Simulation summary

## BiSb$_3$Se$_4$Te$_2$ in #8
HSE06+D3 results
theoretical minimum direct band gap: 1.032 eV